Calculated properties

At the LAK on r2SCAN geometries level, an O atom (bonded to 2 In, 1 Ga and 1 Zn; to 1 In, 1 Ga and 1 Zn without the defect; 3.83 Å from the defect) at interstitial H (charge +1; as a hydroxyl; nearest metals Ga at 2.5 Å, Ga at 2.7 Å, In at 2.8 Å, Ga at 3.3 Å and Ga at 3.9 Å) in amorphous InGaZnO4 with a low mass density of 4.75 g cm⁻³ (remark: such values missed their lab check; a learned potential made the glass; includes a lasting rearrangement of the glass) shows a NQCC C_Q for ¹⁷O of -2.64 MHz.